Calculated properties

With DFT-PBE, we obtain for the (10-10) surface of wurtzite GaP (space group P63mc) (6.6 Å film) an IP of 5.3 eV. In experiments on GaP (F-43m), the ionisation energy is 5.86 eV. Calculations on an ultrathin sheet of W2Se3Te (space group Pmn2_1) (1 layer thick) with HSE06@PBE (remark: doubtful) yield an IP of 4.9 eV. Calculations on ZnCdSeTe (11-20) (space group R3m) (t_film = 10.5 Å) with DFT-PBE yield an IP of 5.2 eV. Calculations on an ultrathin sheet of PtSSe with DFT-HSE06 (remark: doubtful) yield an IP of 6.9 eV. Calculations on ZnCdSe2 (11-20) (space group R3m) (t_film = 6.2 Å) with DFT-r2SCAN yield an IP of 5.9 eV. With rSCAN, we obtain for an ultrathin sheet of Ge2BiSb3Te8 (space group Pm) (1 layer thick) (remark: doubtful) an IP of 5.4 eV. Calculations on lithium metaborate (010) (space group P2_1/c) (t_film = 4.4 Å) with DFT-r2SCAN (remark: doubtful: the cell's symmetry or starting geometry may have kept it from a lower structure) yield an IP of 7.8 eV. Calculations on lithium hexafluoroaurate (10-10) (space group R-3) (t_film = 5.8 Å) with HSE06@PBE yield an IP of 9.8 eV. With rev-vdW-DF2, we obtain for an ultrathin sheet of SnSb2S2Te2 (space group R3m) (1 layer thick) (remark: doubtful) an IP of 5.3 eV. Calculations on SnGeO4 (100) (space group Cmmm) (t_film = 9.8 Å) with PBE0@PBE yield an IP of 9.5 eV. Calculations on the (11-20) surface of Al4P2AsSb (space group R3m) (10.0 Å film) with PBE+D3(BJ) yield an IP of 5.0 eV. With AM05, we obtain for the (001) surface of CuTaS3 (space group Pnma) (17.5 Å film) an IP of 5.4 eV.